Computed values

- AlGaSb₂ in P6₃mc: r2SCAN+D3(BJ) E_form 0.05 eV/atom